Calculated properties

Compound & Symmetry & System & Method & Remark & Substitutional energy [eV] \\
\hline
Zr5Si3 & Fmmm & Ga substituting for Si (9-fold site), 1 in 12 & DFT-LDA & doubtful: it includes the strain energy of another functional's geometry & 0.9 \\
ScTe & P63/mmc & Mn substituting for Sc, 1 in 16 & r2SCAN+rVV10 & - & 1.7 \\